When aqueous [Hf(NCS)(OH)3(H2O)2] (distorted octahedral, singlet, ligand bound by 1 N; ligand, in any protonation state: thiocyanate) is calculated with ωB97M-V/SMD//B3LYP-D4 with no outer waters, the WBI between Hf and the ligand's donor N is 0.48, the lowest Hf–OH WBI is 0.82, the greatest Wiberg bond index from Hf to a hydroxido ligand is 0.89 and the Wiberg bond index for Hf–O(aqua) is 0.30.